HSE06 run on LaSc2CrTe6 [Cmc21] finished: total magnetic moment per atom = 0.3 μ_B/atom
r2SCAN run on HgGa2O4 [Fd-3m] finished: total magnetic moment per atom = 0.0 μ_B/atom
r2SCAN run on Ti3GaC [Pm-3m] finished: total magnetic moment per atom = 0.0 μ_B/atom
r2SCAN run on Ga3PTe3 [Cc] finished: total magnetic moment per atom = 0.0 μ_B/atom
r2SCAN+rVV10 run on Pb7Bi4Te11Se2 [P-1] finished: total magnetic moment per atom = 0.0 μ_B/atom
r2SCAN run on Sn2OIF [Ama2] finished: total magnetic moment per atom = 0.0 μ_B/atom
vdW-DF3-opt2 run on PdRe2O8 [C2221] finished: total magnetic moment per atom = 0.0 μ_B/atom
HSE06+D3 run on RaGeAs2 [C2/c] finished: total magnetic moment per atom = 0.0 μ_B/atom
r2SCAN run on K2Ge2O3 [I213] finished: total magnetic moment per atom = 0.0 μ_B/atom
r2SCAN run on Li2Ni6RhH9 [P-31m] finished: total magnetic moment per atom = 0.0 μ_B/atom
r2SCAN run on NiPt6I14 [Cmce] finished: total magnetic moment per atom = 0.0 μ_B/atom
r2SCAN run on BeTaBO5 [P4/nmm] finished: total magnetic moment per atom = 0.0 μ_B/atom
HSE06 run on Ga2Se5 [C2] finished: total magnetic moment per atom = 0.0 μ_B/atom
r2SCAN+rVV10 run on CrWS4 [P-6m2] finished: total magnetic moment per atom = 0.0 μ_B/atom
r2SCAN run on Sc4O5F2 [I4cm] finished: total magnetic moment per atom = 0.0 μ_B/atom
r2SCAN+rVV10 run on Cu9Sc5Se12 [P31m] finished: total magnetic moment per atom = 0.0 μ_B/atom
r2SCAN+rVV10 run on LiMg4Cu4Ge4 [P-42m] finished: total magnetic moment per atom = 0.0 μ_B/atom
r2SCAN run on MgSiSe3 [Cm] finished: total magnetic moment per atom = 0.0 μ_B/atom
HSE06+D3 run on ZnCl2 [P42/nmc] finished: total magnetic moment per atom = 0.0 μ_B/atom
r2SCAN+rVV10 run on K3NaMg2Si2O8 [C2] finished: total magnetic moment per atom = 0.0 μ_B/atom
r2SCAN+U run on Li3CrF6 [P21/c] (remark: the magnetic order is undecided) finished: total magnetic moment per atom = 0.3 μ_B/atom
r2SCAN+rVV10 run on GeB4Se4 [I-4] finished: total magnetic moment per atom = 0.0 μ_B/atom
r2SCAN run on YGaN2 [Pbca] finished: total magnetic moment per atom = 0.0 μ_B/atom
r2SCAN run on LiGaTi2O6 [Cm] finished: total magnetic moment per atom = 0.0 μ_B/atom